First-principles data

When the O-Si pair (O_i–Si_C) in 4H-SiC (4H polytype, charge +1, spin 1/2, on the quasi-cubic site of C, about C1 symmetry, nucleus: Si with 1 O at 1.63 Å and 3 Si at 2.12 to 2.28 Å, part of the defect and with the most spin) is calculated with DD-PBE0 on HSE06 geometries (remark: this charge is never the stable one; the isotropic part lacks core polarization), the ²⁹Si Fermi contact term is -52.0 MHz and the ²⁹Si anisotropic hyperfine parameter b (with A∥ = a + 2b) is -53.0 MHz.